ScZrRu2 in Fm-3m was studied in a learned potential, Reuss's bound at 300 K, on a structure that the potential relaxed and DFT didn't, where its Reuss bulk modulus at 300 K from a machine-learning interatomic potential equals 173.8 GPa.
a (314)-oriented tetragonal Hf4MoIr3 surface in I4/mmm, no. 139 was studied in r²SCAN, where its surface energy σ equals 2.5 J/m².
Within Boltzmann equation in r2SCAN+rVV10, with Hg's mass set to 112.4, tetragonal AgCuHgSiS4 in I-4, no. 82 (temperature: 300, mass of: Hg, mass: 112.4) is found to have a r2SCAN Boltzmann-transport lattice thermal conductivity κ_lat at 300 K, averaged over x, y and z, with the mass of one element artificially changed of 0.80 W/m-K, a largest eigenvalue of κ_lat (r2SCAN, phonon BTE, T = 300 K, one element's mass altered) of 0.93 W/m-K, a minimum over directions of the lattice thermal conductivity κl at 300 K from r2SCAN Boltzmann transport with mass substitution on one element of 0.53 W/m-K, a ratio of κph along the most conductive direction to that along the least conductive at 300 K with one element assigned a different mass (Boltzmann transport, r²SCAN meta-GGA) of 1.75, a κ_lat (avg., isotopically pure, 300 K, r2SCAN-BTE, mass of one element modified) of 0.80 W/m-K and a r²SCAN BTE mode-averaged phonon linewidth normalized by frequency at 300 K with mass substitution on one element of 5.08 %.
Within r²SCAN, CaAs2O6 in P42/mnm is found to have a ρ of 4.99 g/cm^3 and an E_coh per atom of 4.32 eV atom⁻¹.
Within r2SCAN+rVV10, BaCu4S4 in P-3m1 is found to have a volume of 18 Å^3/atom.
MgCu4Sn-type NdMgNi4 was studied in r²SCAN (remark: 4f levels left out), where its computed energy gap equals 0.0 eV.
Within Meep, on r2SCAN+rVV10, triclinic V6O11 in P-1, no. 2 (gap: HSE06, wavelength: 193, period: 100, width: 30, height: 250) is found to have a wire-grid polarizer transmittance at 193 nm of 12 %.
chalcopyrite magnesium germanium diarsenide was studied in ensemble Monte Carlo (on r2SCAN's valleys corrected by HSE06), where its relative decrease in electron velocity between the peak-velocity field and twice that field equals 39 %, its peak drift velocity vp of electrons equals 1.27 10⁷ cm/s, its electric field to reach 90% of the maximum electron drift velocity equals 4.9 kV/cm, its electron mobility parallel to the electric field (Monte Carlo) equals 3400 cm² V⁻¹ s⁻¹, its electric field at peak electron drift velocity equals 7.0 kV/cm and its average carrier energy for electrons under a 100 kV/cm applied field equals 0.321 eV.
Within Boltzmann equation in r2SCAN, tetragonal BeCdSn2P4 in I-4, no. 82 is found to have a coherence fraction κC/(κP + κC) at 300 K from r2SCAN BTE calculations of 0.28 %, a lattice thermal conductivity anisotropy κ_max/κ_min at 300 K (r2SCAN) of 1.08, a r2SCAN phonon thermal conductivity κph in the direction of poorest heat conduction at 300 K of 17.21 W/m-K, a mode-averaged phonon linewidth normalized by frequency at 300 K with the r2SCAN meta-GGA of 0.5 % and a r2SCAN BTE lattice thermal conductivity at 300 K, averaged over x, y and z of 18.16 W/m-K.
trigonal CaGaGeH in P3m1, no. 156 was studied in HSE, where its HSE06 Fermi surface complexity factor for electrons equals 9.6, its minimum eigenvalue of the electron effective mass tensor at the HSE06 level equals 0.20 m0, its largest principal electron effective mass (HSE06) equals 0.85 m0, its minimum vertical separation between the two lowest conduction bands near the CBM (HSE06) equals 0.85 eV, its assured n-type complexity factor calculated with the HSE06 hybrid functional equals 9.6 and its assured electron DOS mass mde calculated with the HSE06 hybrid functional equals 1.23 m0.
WSi in P213 was studied in r²SCAN, where its formation energy from the elements equals -0.2 eV atom⁻¹.
Within Meep, on r2SCAN, Nd11Ru4In9 in Cmmm is found to have a dense-line contrast of the mask of 92.6 % and a best focus (BF) difference between two pitches on the photomask of 12.7 nm.
Within G0W0 with spin-orbit coupling, Ba2TiO4 in P21/c is found to have a computed energy gap of 6.4 eV.
The (311) surface of Sr4Ti5Si4O22 in C2/m was studied in r²SCAN, where its surface energy σ equals 1.1 J/m².
Within r2SCAN+rVV10, Ni2PdS4 in Imma is found to have a bulk elastic modulus of 103 GPa.
Within r²SCAN, rhombohedral Tb3Mn2Co7 in R-3m, no. 166 (remark: 4f moments left out) is found to have a total magnetic moment per atom of 1.3 μ_B/atom.
Lu2Sn2O7 in Fd-3m was studied in DD-r2SCANH with spin-orbit coupling, where its DD-r2SCANH minimum direct gap minus fundamental gap equals 0.00 eV.
hexagonal Sc5MgGa3 in P63/mcm, no. 193 was studied in r²SCAN, where its volume equals 20 Å^3/atom.
Within r²SCAN, tetragonal Sr2ScCrAsO3 in P4/nmm, no. 129 is found to have a volume of 17 Å^3/atom.
Within HSE, Sr5Mo2N7 in P-1 is found to have a computed energy gap of 2.1 eV.
Within r²SCAN, rhombohedral Nb3Mo3Al2 in R32, no. 155 is found to have a r2SCAN square-wire resistivity ρ (w = 8 nm, T = 300 K, any SOC correction included) of 134.9 micro-ohm cm, a r2SCAN Drude scattering time τ of electrons at 300 K, including any SOC correction of 4.5 fs, a phonon-limited resistivity at 77 K from the Ziman formula (r2SCAN, including any spin-orbit correction) of 17.08 micro-ohm cm, a plasma frequency ωp (r²SCAN, with any spin-orbit correction) of 3.03 eV, a r2SCAN phonon-limited temperature coefficient of resistivity α at 300 K with any correction for spin-orbit coupling of 0.366 % per K and a resistivity anisotropy ρ_max/ρ_min of 1.01.
Within HSE, Mg2HgZnS4 in I-42m (remark: with a line 97% as strong at 258 cm⁻¹) is found to have a wavenumber of the most intense infrared band calculated with HSE06 of 345 cm^-1.
Within HSE, orthorhombic La2GaP in Cmcm, no. 63 is found to have a total magnetic moment per atom of 0.0 μ_B/atom.
orthorhombic BaAg2SiTe4 in I222, no. 23 was studied in r2SCAN+rVV10, where its shear modulus G equals 13 GPa and its Young's modulus equals 34 GPa.